Computed values

| Compound | Space group | System | Method | Remark | Result |
|---|---|---|---|---|---|
| AgYCa | I4mm, No. 107 | - | r2SCAN meta-GGA | - | calcium electric field gradient (Vzz) -1.48 ×10²¹ V/m²; EFG asymmetry parameter η at the Ca site 0.06; yttrium electric field gradient (Vzz) 0.97 ×10²¹ V/m²; EFG asymmetry parameter η at the Y site 0.56 |
| YP5 | P2_1/m, No. 11 | - | HSE06+SOC | - | intrinsic carrier density at room temperature 1.8e+13 per cm³ |
| SnZn2O4 | P4_122, No. 91 | tin on the zinc site (Sn_Zn), site 4a at 0 0.22 0, in the growth that favours it most | r²SCAN with HSE06 band edges | further charges may be stable | energy of formation for net charge 0 with the electron chemical potential at the VBM 1.27 eV |
| vacancy-ordered double perovskite Rb2PdBr6 | Fm-3m | holes | HSE06+SOC | - | peak τ-scaled power factor σS²/τ at room temperature 19 ×10¹⁰ W/(m K² s); peak τ-scaled power factor σS²/τ at 600 K 45 ×10¹⁰ W/(m K² s); peak τ-scaled power factor σS²/τ at 900 K 59 ×10¹⁰ W/(m K² s) |
| TcIrLi4O6 | C2, No. 5 | 193Ir Mössbauer resonance | r2SCAN meta-GGA | - | quadrupole splitting ΔEQ of Ir -4.15 mm/s; iridium electric field gradient (Vzz) -26.7 ×10²¹ V/m²; EFG asymmetry parameter η at the Ir site 0.22 |
| BaMnSbF | P4/nmm | - | r²SCAN+SOC | - | orbital contribution to the Mn magnetic moment with spins oriented along the c axis 0.033 μB; orbital moment μL of Mn for spins parallel to the a axis 0.025 μB |
| ZrIr2Zn | P4/mmm | - | r2SCAN meta-GGA | - | magnitude of CQ(Ir) 416 MHz; highest NQR transition frequency for Ir 208 MHz |
| HoIrGe2 | Immm | - | r2SCAN meta-GGA | - | iridium electric field gradient (Vzz) -15.1 ×10²¹ V/m²; EFG asymmetry parameter η at the Ir site 0.72; magnitude of CQ(Ir) 298 MHz; highest NQR transition frequency for Ir 162 MHz |
| RhNi8 | I4/mmm, No. 139 | - | r²SCAN+SOC | - | orbital contribution to the Rh magnetic moment with spins oriented along the c axis 0.071 μB; orbital moment μL of Rh for spins parallel to the a axis 0.068 μB |
| Ba8Rh2F | C2/m | - | r²SCAN+rVV10 | - | N(EF) 0.67 per eV per atom; bare Sommerfeld coefficient 17.3 mJ/(mol K²) |
| β-TaLi3O4 | - | tungsten incorporated on the tantalum sublattice (W_Ta) | r²SCAN with HSE06 band edges | - | zero-phonon transition energy for hole capture by the q = 0 defect 4.47 eV; relaxation energy E_rel (hole capture, initial charge 0) 1.26 eV; mean phonon energy ħω for hole capture at q = 0 80 meV; lower limit of the Huang-Rhys parameter for hole capture at q = 0 15.8; classical energy barrier for hole capture by multiphonon emission at charge 0 2.06 eV; luminescence band maximum for radiative capture of a hole by the defect with charge 0 3.22 eV |
| Cu3Te2O6Cl2 | C2/m, No. 12 | - | r2SCAN meta-GGA | - | spin-wave bandwidth 209 meV |
| La5Ru2Au | I4/mcm | 197Au Mössbauer spectrum | r2SCAN meta-GGA | - | quadrupole splitting ΔEQ of Au -1.12 mm/s; gold electric field gradient (Vzz) -10.6 ×10²¹ V/m²; EFG asymmetry parameter η at the Au site 0.00 |
| Pt2CaLiSi2 | P-3m1, No. 164 | - | r2SCAN meta-GGA | - | platinum electric field gradient (Vzz) 14.1 ×10²¹ V/m² |
| P63/mmc CuS(0001) on P-4m2 InGaAs2(100) [zincblende (110)] | - | - | r²SCAN+rVV10 | this method failed a lab check: work of separation | work of separation per unit area 0.47 J/m2 |
| Cr3N2 | R-3c, No. 167 | - | r2SCAN meta-GGA | - | Weiss temperature θW -1010 K |
| rhombohedral perovskite AlLaO3 | - | nitrogen incorporated on the oxygen sublattice adjacent to a vacancy on the oxygen sublattice (N_O–V_O) | PBE0 | N_O–v_O(+5) may not be converged | (+5/+3) CTL above the VBM 1.32 eV |
| AuPd8La3 | R3m, No. 160 | 197Au Mössbauer resonance | r2SCAN meta-GGA | - | quadrupole splitting ΔEQ of Au -0.57 mm/s; gold electric field gradient (Vzz) -5.38 ×10²¹ V/m²; EFG asymmetry parameter η at the Au site 0.00 |
| Y2Au6Ga | P-3m1 | 197Au Mössbauer spectrum | r2SCAN meta-GGA | - | quadrupole splitting ΔEQ of Au -0.79 mm/s; gold electric field gradient (Vzz) -7.31 ×10²¹ V/m²; EFG asymmetry parameter η at the Au site 0.35 |
| Pd4Cu3Au | Pmma | - | r2SCAN meta-GGA | - | gold electric field gradient (Vzz) -2.05 ×10²¹ V/m²; EFG asymmetry parameter η at the Au site 0.75; magnitude of CQ(Au) 27.0 MHz; highest NQR transition frequency for Au 14.7 MHz |
| TiV2Co | Immm | - | r²SCAN+SOC | - | MAE per unit volume 0.0049 MJ/m³; MCA energy 0.0016 meV per magnetic atom |
| Rb2W3O12Te | P31c, No. 159 | - | r2SCAN meta-GGA | - | upper-bound estimate of the polarization reversal barrier Eb 90.4 meV atom⁻¹; upper bound on the polar well depth 90.4 meV atom⁻¹; upper bound on the ideal switching field 25.2 MV/cm |
| ZnAu2Sr | Pnma, No. 62 | - | r2SCAN meta-GGA | - | magnitude of CQ(Au) 284 MHz; highest NQR transition frequency for Au 157 MHz |
| PbFI/HfSe2 vdW heterojunction | - | - | r²SCAN+rVV10 | - | interfacial dipole -0.079 eV |